Sr2Mg12Al7 intermetallic [P-3] by r2SCAN → average Bader volume per Sr atom 20.3 Å^3, average Bader volume per Mg atom 8.9 Å^3, average Bader volume per Al atom 46.4 Å^3
MnZn3Ga intermetallic [C2/c] by r2SCAN → average Bader volume per Mn atom 13.2 Å^3, average Bader volume per Zn atom 14.3 Å^3, average Bader volume per Ga atom 16.3 Å^3
potassium strontium manganese chloride K2SrMnCl6 [P21/c] by r2SCAN+U+rVV10 → average Bader volume per K atom 21.3 Å^3, average Bader volume per Sr atom 18.3 Å^3, average Bader volume per Mn atom 11.3 Å^3, average Bader volume per Cl atom 33.7 Å^3
LaNiIr2 intermetallic [R-3m] by r2SCAN → average Bader volume per La atom 18.9 Å^3, average Bader volume per Ni atom 12.0 Å^3, average Bader volume per Ir atom 19.2 Å^3
silver scandium titanium sulfide Ag2Sc2TiS6 [P-31m] by r2SCAN → average Bader volume per Ag atom 18.3 Å^3, average Bader volume per Sc atom 9.7 Å^3, average Bader volume per Ti atom 9.1 Å^3, average Bader volume per S atom 25.1 Å^3
barium copper zinc phosphide Ba2CuZn2P3 [P63/mmc] by r2SCAN → average Bader volume per Ba atom 26.0 Å^3, average Bader volume per Cu atom 16.8 Å^3, average Bader volume per Zn atom 15.0 Å^3, average Bader volume per P atom 27.2 Å^3
CaY4Pd5 intermetallic [P4/mmm] by r2SCAN → average Bader volume per Ca atom 14.3 Å^3, average Bader volume per Y atom 15.4 Å^3, average Bader volume per Pd atom 27.9 Å^3
RbPuGe2Cl8 [P-1] by r2SCAN+U → average Bader volume per Rb atom 28.8 Å^3, average Bader volume per Pu atom 20.9 Å^3, average Bader volume per Ge atom 21.3 Å^3, average Bader volume per Cl atom 33.9 Å^3
magnesium platinum antimonide MgPt7Sb2 [I4/mmm] by r2SCAN → average Bader volume per Mg atom 5.0 Å^3, average Bader volume per Pt atom 19.8 Å^3, average Bader volume per Sb atom 16.8 Å^3
Ca3Au2 intermetallic [R-3] by r2SCAN → average Bader volume per Ca atom 16.6 Å^3, average Bader volume per Au atom 44.3 Å^3
BaB4O7 (barium tetraborate) [Pnma] by r2SCAN → average Bader volume per Ba atom 21.0 Å^3, average Bader volume per B atom 1.2 Å^3, average Bader volume per O atom 11.6 Å^3
Zr3Ru4Sn intermetallic [R-3m] by r2SCAN → average Bader volume per Zr atom 12.6 Å^3, average Bader volume per Ru atom 20.2 Å^3, average Bader volume per Sn atom 17.5 Å^3